Calculated properties

harmonic transition-state theory on optB88-vdW//rev-vdW-DF2 run on the reaction CH3CHC* → CH2CHC* + H* on Ir(111) (remark: the same calculation in rev-vdW-DF2 missed its lab check on barriers) finished: base-10 logarithm of the forward reaction rate constant in s⁻¹ at 200 °C = 4.4, base-10 logarithm of the forward reaction rate constant in s⁻¹ at 300 °C = 5.9, base-10 logarithm of the forward reaction rate constant in s⁻¹ at 400 °C = 6.9, lg(k_rev/s⁻¹) at 300 °C, site-normalised, unit coverages = 6.4
harmonic transition-state theory on rev-vdW-DF2 run on loss of one H atom from adsorbed CCH2CHC to the Ru(0001) surface, leaving CCHCHC* and H* (remark: this method missed its lab check on barriers) finished: base-10 logarithm of the forward reaction rate constant in s⁻¹ at 200 °C = 10.3, base-10 logarithm of the forward reaction rate constant in s⁻¹ at 300 °C = 10.8, base-10 logarithm of the forward reaction rate constant in s⁻¹ at 400 °C = 11.1, lg(k_rev/s⁻¹) at 300 °C, site-normalised, unit coverages = 6.0
harmonic transition-state theory on rev-vdW-DF2 run on CH3CHCH2N(CH3)CH3(a) → CH3CHCH2(a) + N(CH3)2(a), θ-CuAl2(001), Al termination (remark: this method missed its lab check on barriers) finished: base-10 logarithm of the forward reaction rate constant in s⁻¹ at 200 °C = 3.7, base-10 logarithm of the forward reaction rate constant in s⁻¹ at 300 °C = 5.7, base-10 logarithm of the forward reaction rate constant in s⁻¹ at 400 °C = 7.0, lg(k_rev/s⁻¹) at 300 °C, site-normalised, unit coverages = 0.6
harmonic transition-state theory on r²SCAN+rVV10//rev-vdW-DF2 run on Mo(HCl)(NH2)Cl2* → Mo(NH2)Cl2* + HCl* on the Mo/N-terminated β-Mo2N(001) surface (remark: the same calculation in rev-vdW-DF2 missed its lab check on barriers; the barrier may be far too high, as the path may not begin at the reactant's lowest pose; further bonds break past the saddle) finished: base-10 logarithm of the forward reaction rate constant in s⁻¹ at 200 °C = 5.4, base-10 logarithm of the forward reaction rate constant in s⁻¹ at 300 °C = 6.7, base-10 logarithm of the forward reaction rate constant in s⁻¹ at 400 °C = 7.6, lg(k_rev/s⁻¹) at 300 °C, site-normalised, unit coverages = 6.9